- Nb2TiHf3N6 (space group C2/m): r2SCAN meta-GGA shortest distance from Hf to its first shell of neighbours 2.157 Å, longest distance from Hf to its first shell of neighbours 2.235 Å
- InAlPAs (space group R3m), +0.8% biaxial strain in the (11-20) plane: r2SCAN meta-GGA mean electron mass 0.10 electron masses